Computed values

IrSi [Pnma], Mg migration by the vacancy mechanism, on Si's site, paired with a vacancy of Si, axes b < a < c by optB86b-vdW on r2SCAN geometries (remark: not checked against measurements) → solute–vacancy binding energy (positive = attractive) 0.28 eV
reaction HfCp(NH)Cl2* → HfCpCl2* + NH* on Hf/N-terminated HfN(100) by r2SCAN+rVV10//rev-vdW-DF2 (remark: the same calculation in rev-vdW-DF2 missed its lab check) → barrier height from the adsorbed reactant to the transition state 1.62 eV
hydrogen interstitial (H_i) in amorphous In-Si oxide with In:Si = 5:1, averaged across samples by HSE06 (relaxed in HSE06) + transition-state theory with r2SCAN prefactors (remark: a learned potential made the glass; the activation energy is too high, to judge by measurements on In-Ga-Zn oxides) → log10 D_eff [cm²/s] (T = 100 °C, EF = CBM, trapping at q = -1) -19.3, log10 D_eff [cm²/s] (T = 200 °C, EF = CBM, trapping at q = -1) -15.5, log10 D_eff [cm²/s] (T = 300 °C, EF = CBM, trapping at q = -1) -13.0, log10 D_eff [cm²/s] (T = 400 °C, EF = CBM, trapping at q = -1) -11.3
SiC [F-43m], in uniaxial strain normal to (100), lateral lattice held by r2SCAN → length of the most stretched Si–C bond at 0% tensile strain 1.886 Å, length of the most stretched Si–C bond at 1.2% tensile strain 1.893 Å, length of the most stretched Si–C bond at 3% tensile strain 1.905 Å, length of the most stretched Si–C bond at 6% tensile strain 1.924 Å, length of the most stretched Si–C bond at 9% tensile strain 1.944 Å, length of the most stretched Si–C bond at 12% tensile strain 1.964 Å
N at the Σ3 (111)[1-10] symmetric tilt grain boundary (coherent twin) in fcc Ir, interstitial, 3.12 solute atoms per nm² by r2SCAN → nearest-neighbour N–Ir spacing (minimum) 1.90 Å, Bader charge on the nitrogen solute -0.93 e, segregation-induced normal expansion of the grain boundary, relative to the undecorated boundary 0.19 Å
AlN (wurtzite), In content 4.17% and La content 4.17% of cation sites, zero stress, single Al44In2La2N48 SQS, homogeneous polarization switching via the nonpolar h-BN-like phase by r2SCAN (remark: not checked against measurements) → energy barrier for polarization reversal 283.4 meV per formula unit, ΔE(reversed − initial), same dopant site occupancy 1.2 meV per formula unit, Ps along c (ΔP/2) 129.5 μC/cm²
Zr substituting for one Ru atom 3.9 Å beneath the stepped Ru(10-15) surface by rev-vdW-DF2 (remark: this method missed its lab check on pure metals) → substitution energy of Zr for Ru relative to bulk Zr and bulk Ru -0.61 eV
amorphous In-Ga-O with In:Ga = 1:2, O atom (bonded to 3 Ga; 3.47 Å from the defect) at an O vacancy holding one H (charge +1; as H on metal; the missing O was bonded to 1 In and 3 Ga; nearest metals Ga at 1.9 Å, Ga at 1.9 Å, Ga at 2.4 Å, In at 2.7 Å and Ga at 3.2 Å) by r2SCAN (remark: such values missed their lab check; a learned potential made the glass) → ¹⁷O C_Q 6.14 MHz, EFG asymmetry parameter η 0.28
short-circuited V(110)/Pca2_1-Hf0.5Zr0.5O2(001)/V(110) heterostructure, 8 cation planes thick, ordered alloy, bcc V strained to fit the film, abrupt single-domain model, polarization counted from cubic fluorite, polarized from bottom to top, with one O moved from the film's outermost layer into the electrode at the bottom interface, one per 79 Å², neutral cell by PBEsol on r2SCAN+rVV10 geometries (remark: the same calculation in r2SCAN+rVV10 missed its lab check) → energy cost of moving the O atom from the film into the electrode 0.77 eV
bare cubic TaN(100), distorted, N atom (in C12H30N4W; bonded to C and W, and to Ta of the surface; one of 2 alike) of reacted W(NtBu)2(NMe2)2 (split into C10H24N3W (on N and Ta) and C2H6N (on Ta)), coverage 0.65 per nm² by RPBE ΔSCF on r2SCAN+rVV10 geometries (remark: its lab check passed, but had no case like this; the thin slab distorts; the surface is metastable, as it has a lower form; the slab is probably too thin, so it may be 0.4 eV off; other products may be lower) → N 1s core-level binding energy relative to EF (calibrated against one experimental peak) 397.67 eV, N 1s CLS relative to the substrate component -0.78 eV
Zr adatom on a free-standing 1T-ZrS2 monolayer with a nearest-neighbour S divacancy across the layer, one vacancy in the top and one in the bottom face, at the minimum-energy position by r2SCAN+rVV10 → normal distance to the central plane of the 2D layer 0.21 Å, Bader charge on the Zr atom 1.82 e, m_Hirshfeld(Zr) 0.09 μB, total magnetization 2 μB, minimum Zr–S separation 2.46 Å, smallest Zr···Zr distance 3.10 Å
amorphous Al2O3 on (-201) β-Ga2O3, Al atom (bonded to 3 O at 1.75 to 1.77 Å and 1 H at 1.75 Å; bonded to the added H; 0.5 Å into the amorphous Al2O3 from the interface) at an O vacancy with added H (charge +1; 0.9 Å into the amorphous Al2O3 from the interface) in a stack by PBEsol ΔSCF on HSE06 geometries (remark: atoms' shifts narrowly missed their lab check; one small model of the interface; the glass has partly ordered; the frozen core made Al's shifts 12% off in test molecules) → Al 2p chemical shift relative to the same atom in the absence of the defect 0.59 eV, Al 2p chemical shift due to initial-state effects, relative to the same atom in the defect-free system 0.80 eV, final-state (screening) contribution to the Al 2p binding energy shift relative to the same atom in the defect-free structure -0.21 eV
Si substituting for C close to the interface between SiO2 and 4H-SiC(11-20), distance to interface 1: 2.0 Å, within 4H-SiC, site coordination: 4 Si by r2SCAN (remark: one site in one model; shallow levels aren't counted; includes a wider rearrangement of the stack) → favored charge state with the Fermi energy at the 4H-SiC VBM 2 e, most stable charge state when EF lies at the CBM of 4H-SiC 0.00 e
amorphous SiO2 structure of typical density obtained via bond-switching moves, one HCl molecule by r2SCAN on r2SCAN+rVV10 geometries (remark: not checked against measurements; the glass is a bond-switching model; in some cells the gas only turns or shifts at the saddle, or the top is approximate, as no saddle converged) → energy barrier for permeation from the gas phase to the highest saddle point on the most favourable path through the glass, median across 5 simulation cells 1.29 eV, median of ETS − E_min for diffusion over 5 cells (TS: highest point of the easiest path through the glass, min: lowest-energy site) 1.40 eV
monoclinic zirconia [P2_1/c], N–Y complex (NO–YZr), charge +3, spin 1/2, on the O site with 3 Zr at a mean 2.09 Å, about C1 symmetry, nucleus: Y with 6 O at 2.16 to 2.35 Å, part of the defect, 3.63 Å from the atom with the most spin by HSE06 (remark: the isotropic part lacks core polarization) → isotropic part of the ⁸⁹Y hyperfine tensor -0.22 MHz, axial component b of the ⁸⁹Y hyperfine tensor (where A∥ = a + 2b) -0.12 MHz
β-gallium oxide, S–vacancy complex (SO–VO), O sites: CN = 3 to Ga, d_avg = 1.91 Å, and CN = 4 to Ga, d_avg = 2.01 Å, M = 1 μB (q = +3), 0 μB (q = +2) by DD-r2SCAN (remark: one charge is never the lowest (negative U); the same atoms are lower as another defect; the pair isn't bound at some charges) → configuration coordinate displacement ΔQ for the +3/+2 transition 2.83 amu^½ Å, largest shift in atomic position between the relaxed +3 and +2 charge states 0.32 Å
Bi_Zr in a-Ru50Zr50, average over sites by PBEsol on r2SCAN geometries (remark: not checked against measurements; a learned potential made the glass; only 1 site gave a value; sites were chosen for an easy hop of the host's atom) → binding energy to a neighboring Zr vacancy (positive = attractive) 0.33 eV, barrier to jump into a neighbouring Zr vacancy 0.26 eV
wurtzite gallium nitride, Be–Ca complex (BeGa–CaGa), lowest formation energy configuration for each q by DD-r2SCAN (remark: not checked against measurements) → lowest principal value of the defect elastic dipole, q = -1, Fermi energy at the valence-band maximum (expansion positive) 3.8 eV, intermediate principal double-force moment of the defect (elastic dipole, positive = expansive), charge -1, Fermi level at the top of the valence band 4.8 eV, largest principal value of the elastic dipole tensor in charge state -1 with the Fermi level at the VBM (positive for lattice expansion) 6.3 eV
reactant-side complex (gas-phase ligand exchange, RhCl(PF3)2 + Al(C2H5)3 → Rh(C2H5)(PF3)2 + Al(C2H5)2Cl), singlet state by ωB97X-D3(BJ) → ΔS with respect to the free reactants at 298 K and 1 bar -214.6 J/(mol K), d(Rh–Al) of the additional bond between the reactants 2.41 Å, order of the additional rhodium-aluminum bond between the two reacting species from Mayer analysis 0.58, overall charge on the first reactant's atoms by Hirshfeld (stockholder) partitioning -0.01 e
reaction CO* → C* + O* on Si-terminated NbSi2(10-12) precovered with 11.7 O per nm², supercell area of 1.53 nm² by rev-vdW-DF2 (remark: this method missed its lab check on clean surfaces' barriers; the layer has a lower arrangement that the search missed; the surface itself rearranges; may include a further rebuilding of the surface; any barrier to entering the layer is left out) → apparent activation energy relative to the gas-phase reactant -0.98 eV
parallel-plate capacitor of wurtzite-type Al0.67Sc0.33N(0001) with both Pt(111) plates grounded, 8 cation planes thick, ordered alloy with zigzag chains of the rarer cation, fcc Pt strained to fit the film, abrupt single-domain model, polarized from bottom to top, with one N vacancy in the layer of cation plane 2 from the bottom, one per 55 Å², neutral cell, planes counted from the interface that the polarization points away from by r2SCAN+rVV10 (remark: not checked against measurements) → out-of-plane polar cation–anion displacement in cation layer 7 0.52 Å, out-of-plane polar cation–anion displacement in cation layer 8 0.57 Å
β-silicon nitride [P6_3/m], vacancy–H complex (V_N–H_i), 3-fold Si-coordinated N site, mean distance 1.73 Å, total magnetic moment 1 μB for q = +1 and 0 μB for q = 0, metastable configuration for q = +1 by r2SCAN (remark: one charge is never the lowest (negative U); such energies were too low in their lab check) → vertical emission energy for radiative capture of an electron by the defect in charge state +1 3.11 eV, vertical photoionization energy for hole emission from charge state +1 1.88 eV
MoSi2 [I4/mmm], Mo vacancy by RPBE + dilute-defect thermodynamics (remark: the same calculation in r2SCAN missed its lab check on diffusion in compounds; may not be converged with the cell's size) → apparent defect formation energy at 300 °C, stoichiometric composition 2.11 eV, effective defect formation energy E_f,eff from the local Arrhenius slope of concentration at 300 °C, off-stoichiometric with 0.2 at.% excess Mo 5.35 eV, effective defect formation energy E_f,eff from the local Arrhenius slope of concentration at 300 °C, off-stoichiometric with 0.2 at.% excess Si 0.00 eV
BP (boron phosphide) [F-43m], carbon on a boron site at a coherent twin boundary (CTB) on (111), twinned by rotation, not reflection, net charge +1 by r2SCAN (VASP) (remark: not checked against measurements; uncertain by about 0.005 eV from the potential step across the fault) → dopant segregation energy at the site closest to the fault plane, taken from the side of the polar fault with the lower dopant energy, negative values meaning segregation is favored 0.043 eV, minimum segregation energy over sites near the planar fault, for the side of the polar fault on which the defect has the lower energy, negative if bound to the fault 0.014 eV
a-In–Ga–Zn–O with cation ratio In:Ga:Zn = 3:2:1, Ga atom (bonded to 4 O at 1.85 to 1.90 Å), quenched structure 4, no defects by r2SCAN with semicore states (remark: such values missed their lab check; a learned potential made the glass) → ⁷¹Ga quadrupole coupling C_Q (eQV_zz/h) 16.5 MHz
Sn diffusion along the coincidence interface of Cu(111) with C-terminated 3C-SiC(-1-1-1), lattices matched 13:9 by surface cells, in-plane rotation 13.9°, SiC lattice strained to fit by -1.4% and -1.4% by RPBE (remark: the same calculation in r2SCAN missed its lab check; an idealized interface) → total activation energy for diffusion along [-101] 1.38 eV, total activation energy for diffusion along [1-21] 1.38 eV, minimum activation energy over directions, referenced to bulk diffusion -0.07 eV, Ea,gb(min) − Ea,bulk + ΔE_seg -0.38 eV
chlorinated m-HfO2(-111) with 2.3 on-top Cl and 6.9 bridge-site Cl per nm², one impact of a neutral 50 eV Ar atom, incident at 0° to the surface normal, trajectory 0.48 Å from Cl (height 1.1 Å above the top) and 1.72 Å from Hf (depth 0.6 Å below the top), 0 K slab by r2SCAN molecular dynamics (remark: one trajectory, not a mean) → maximum recoil energy of any Cl target atom 32.55 eV
interstitial H in amorphous In-Sn oxide (In:Sn = 5:1), 155-atom sample no. 2 by HSE06 (relaxed in HSE06) + transition-state theory with r2SCAN prefactors (remark: a learned potential made the glass; the activation energy is too high, to judge by measurements on In-Ga-Zn oxides) → activation energy of diffusion for the defect in the +1 charge state, 100–400 °C 1.37 eV, log10 of the diffusion pre-exponential factor D0 in cm²/s, charge state +1, 100 to 400 °C -2.1
amorphous In-Zn-O with In:Zn = 1:1, In atom (bonded to 6 O; 3.56 Å from the defect) at an O vacancy (charge +2; the missing O was bonded to 2 In and 2 Zn; nearest metals Zn at 2.1 Å, In at 2.3 Å, Zn at 2.5 Å, In at 3.0 Å and In at 3.6 Å) by r2SCAN (remark: such values missed their lab check, which had only other elements; a learned potential made the glass; includes a lasting rearrangement of the glass) → quadrupole coupling constant C_Q of ¹¹⁵In 189 MHz, EFG asymmetry parameter η 0.74
Al_Ru at the Σ3 (112)[1-10] STGB in CsCl-type RuAl, antisite coverage of 1 atom per 0.87 nm² by RPBE (remark: not checked against measurements) → solute binding energy at the most stable site relative to a substitutional site in bulk RuAl, negative if bound -0.51 eV
amorphous Ga-Zn oxide (Ga:Zn = 5:1), O atom (bonded to 3 Ga; to 2 Ga without the defect; 2.58 Å from the defect) at an O vacancy holding two H (charge 0; as two H on metals; the missing O was bonded to 3 Ga; nearest metals Ga at 1.7 Å, Ga at 1.9 Å, Ga at 2.0 Å, Ga at 3.2 Å and Zn at 3.2 Å) by LAK on r2SCAN geometries (remark: such values missed their lab check; a learned potential made the glass; includes a lasting rearrangement of the glass) → ¹⁷O C_Q 4.59 MHz
cubic yttrium oxide, Ca–H complex (Ca_Y–H_i), charge -1, spin 1/2, on the Y site with 6 O at a mean 2.28 Å, about C1 symmetry, nucleus: O with 4 Y at 2.26 to 2.31 Å and 1 H at 2.51 Å, 2.51 Å from the atom with the most spin by HSE06 (remark: this charge is never the stable one) → l = 1 component of the spin population in the atom's PAW sphere 0.044 electrons